Simulation summary

r2SCAN+rVV10 run on pristine Ru(0001), surface Ru atom (bonded to 9 Ru, and to C of the adsorbate; 0.1 Å above the adsorbate-free surface's top heavy atom; one of 2 alike) beside intact adsorbed RuCpEt(CO)2, coverage 0.99 per nm² (remark: at best metastable, as a reacted form is lower) finished: minimum Ru–Ru bond length = 2.62 Å, longest Ru–Ru bond = 2.78 Å, surface–adsorbate Ru–C bond length = 2.13 Å